First-principles data

formula & symmetry & case & method & remark & result \\
\hline
CHf5N4 & C2/m, #12 & - & MACE-MPA-0 (machine-learned potential) & - & volume 11.8 Å³ per atom \\
N6Nb2TaZr3 & P3m1, #156 & - & GGA-PBEsol & - & density of states within about 0.4 eV of the Fermi level 0.328 states/eV per atom \\
La3Mn2N5 & Immm, #71 & (1 0 0) slab, d_slab = 7.2 Å & BEEF-vdW & not the ground state; doubtful: it includes the strain energy of another functional's geometry & surface energy 1.42 J/m² \\
Co4Ge6Sr & I-42m, #121 & (0 0 1) slab, d_slab = 12.8 Å & HSE06 & - & density of states within about 0.2 eV of the Fermi level 0.337 states/eV per atom \\
TeTi3 & Pm-3n, #223 & - & LDA+SOC & - & density of states within about 0.4 eV of the Fermi level 1.400 states/eV per atom \\
ordered LaAs0.5Sb0.5 & P6_3/mmc, #194 & (11-20) slab, d_slab = 6.6 Å & r²SCAN & - & ionization potential 3.60 eV \\
Al3Co2Si & Fd-3m, #227 & Al(Si)^0 defect, periodic cell with 24 atoms & PBEsol+DMFT & - & largest lasting moment of a d shell in the paramagnet 0.063 μB; largest instantaneous moment of a d shell 1.310 μB \\
BiCsLiTl & R3m, #160 & V(Tl)^0 defect, periodic cell with 32 atoms & vdW-DF & - & calculated widest gap near the Fermi level 0.540 eV; calculated gap between filled and empty levels 0.000 eV \\